Computed values

## hexagonal titanium diboride, shear strain of +1.12% between the [1-100] and [11-20] directions
rVV10 results
calculated electronic band gap: 0.00 eV
measured: unstrained TiB2 (P6/mmm): band gap 0 eV (a metal, no gap)

## SnNbS2Se2 [P-3m1, no. 164], (0001) in-plane biaxial strain of -0.5%
vdW-DF-cx results
calculated electronic band gap: 0.00 eV